Simulation summary

| formula | case | theory | remark | result |
|---|---|---|---|---|
| nitrogen on the oxygen site near the interface of a-Al$_2$O$_3$ on a-InGaZnO$_4$ | at a depth of 1.4 Å in amorphous Al$_2$O$_3$ from interface 2, 3-fold coordinated by Al | HISS | one site in one model; includes a wider rearrangement of the stack; not converged with the cell's size; an unsure charge correction; the same calculation in HSE06 missed its lab check | (+5/+4) charge transition level above the VBM of amorphous InGaZnO$_4$ 1.71 eV; (+4/0) charge transition level above the VBM of amorphous InGaZnO$_4$ 2.21 eV |
| hydroxylated wurtzite ZnO(0001), with 5.6 bridging OH per nm² | reaction O-GaCl2* + H2O → O-GaCl(OH)* + HCl (co-reactant's ligand exchange; following O-H* + GaCl3 → O-GaCl2* + HCl; the grafted Ga is bonded to one O and one OH of the surface), 1.08 nm² cell | RPBE//r2SCAN+rVV10 | not checked against measurements; the polar slab has an unscreened field; the reference surface relaxed to a lower form | adsorption energy prior to reaction, negative for binding -0.65 eV; E$_{rxn}$ (separated products vs. separated reactants) 2.35 eV; overall reaction energy at the best site found, separated reactants to separated products 0.51 eV |
| zinc-blende GaAs | Pd incorporated on the Ga sublattice, charge 0, spin 3/2, about Td symmetry, nucleus: As with 4 Ga at 2.45 to 2.46 Å, 6.18 Å from the atom with the most spin, mean of 12 alike | PBEsol on HSE06 geometries | the ground state is unsure; the isotropic part lacks core polarization; in a test radical the isotropic part was over 25% off the all-electron value | Fermi contact hyperfine constant of ⁷⁵As 13.4 MHz; ⁷⁵As anisotropic hyperfine constant b (A∥ = a + 2b) 4.06 MHz |
| bixbyite In$_2$O$_3$ | pair made of Zr incorporated on the In sublattice and the O self-interstitial, charge 0, spin 1/2, on the In site with 6 O at a mean 2.19 Å, about C1 symmetry, nucleus: In with 6 O at 2.09 to 2.22 Å, 3.8 Å from the atom with the most spin | PBEsol on HSE06 geometries | this charge is never the stable one; the isotropic part lacks core polarization | Fermi contact hyperfine parameter a of ¹¹⁵In -37.2 MHz; anisotropic ¹¹⁵In hyperfine interaction constant b (A∥ = a + 2b) 3.35 MHz |
| surface obtained by adding 6.1 H atoms per nm² to bare Cu(111) | recoil ejection of Cu from the surface, θ = 0° kick along the outward normal to Cu, anchored by 9 Cu-Cu and 2 Cu-H bonds, 0.94 Å below the highest atom, 0.66 nm² cell, 0 K | r2SCAN+rVV10 on r2SCAN geometries | the same calculation in r2SCAN missed its lab check on differences between elements' cohesive energies | unrelaxed removal energy of neutral Cu (all atoms fixed) 5.31 eV |
| SiH$_3$N(CH$_3$)$_2$ adsorbed on Si-terminated MnP-type RhSi(011) (axes b < a < c) precovered with 7.6 Cl per nm² | 1.58 nm² of surface per periodic cell | rev-vdW-DF2 | the layer rearranges into a higher form than its reference, and a lower one may exist | sum of net atomic Bader charges over the adsorbate 0.11 e; Δφ on adsorption -0.62 eV; harmonic ν$_{max}$ of the adsorbate 3083 1/cm |
| amorphous phase of In-Ga-Zn-O with 5:1:3 cation stoichiometry | O atom (bonded to 2 In and 1 Ga; 3.79 Å from the defect) at an O vacancy with one H 3.7 Å away (charge +1; as H on metal; the missing O was bonded to 3 In and 1 Zn; the metals nearest to the vacant site are Zn at 1.6 Å, In at 2.1 Å, In at 2.6 Å, Zn at 3.0 Å and In at 3.0 Å) | DFT (r2SCAN) | not checked against measurements; a learned potential made the glass; without the cell's charged background, about 0.2 eV higher per unit of positive charge; with the core hole its sign may differ | O 1s BE shift (initial state only) vs. mean O BE of the defect-free film -0.15 eV; defect-induced initial-state shift in the O 1s binding energy of the same atom 0.09 eV |
| second saddle point for aqueous scission of the Si-N bond in Si(NH$_2$)$_2$(OH)-N(SiH$_3$)$_2$ by HF in the presence of HCl (silicon nitride cluster model) | 3 further explicit waters, etchant at 1 mol/L, its parts already together, associative path; at this point: H transfer | B3LYP-D4/C-PCM | - | Si(central)–N(leaving) bond length 1.753 Å; imaginary frequency (absolute value) 486 1/cm |